DFT results

## Co at the (11-22)[1-100] symmetric tilt grain boundary of hcp Ru, site of lowest segregation energy, one solute atom per 0.95 nm²
r²SCAN results
distance between the cobalt solute and its closest ruthenium neighbor: 2.48 Å
Bader charge of the Co solute: 0.20 e
Hirshfeld magnetic moment of the Co solute: 1.65 μB
Voronoi volume of the Co solute: 13.5 Å³

## Co-segregated Ru(0001)/wz-AlN(000-1) coincidence interface, N-terminated, energetically preferred site, 0.76 nm² of interface per solute atom, 4:3 surface cells matched at 30°, mismatch strain of 0.5% and 0.5% taken up by AlN
r²SCAN results
remark: an idealized interface, with no sites tried inside the AlN
distance between the cobalt solute and its closest ruthenium neighbor: 2.51 Å
distance between the cobalt solute and its closest nitrogen neighbor: 2.86 Å
distance between the cobalt solute and its closest aluminum neighbor: 3.28 Å
Bader charge of the Co solute: 0.35 e
Hirshfeld magnetic moment of the Co solute: 1.82 μB
Voronoi volume of the Co solute: 13.5 Å³